GGA-PBEsol run on Hf2As in I4/mmm, tetragonal finished: lowest optical phonon at the zone centre (negative if imaginary) = 121.2 cm⁻¹